First-principles data

1. amorphous In-Ga oxide (In:Ga = 1:5), Ga atom (bonded to 4 O; 2.87 Å from the defect) at an O vacancy (charge 0; the missing O was bonded to 3 Ga; nearest metals Ga at 1.5 Å, Ga at 1.8 Å, Ga at 2.4 Å, Ga at 2.9 Å and In at 3.6 Å): LAK on r²SCAN geometries (remark: such values missed their lab check; a learned potential made the glass) gallium-71 quadrupolar coupling C_Q 13.6 MHz
2. HfSiO4 (I41/amd), F on O's site next to Y on Hf's site, charge +1, spin 1/2, about Cs symmetry, nucleus: Hf with 8 O at 2.04 to 2.27 Å, 2.27 Å from the atom with the most spin: HSE06 (remark: the isotropic part lacks core polarization) ¹⁷⁷Hf Fermi contact hyperfine interaction -10.1 MHz, axial part (A∥ − A_iso)/2 of the ¹⁷⁷Hf hyperfine tensor -0.54 MHz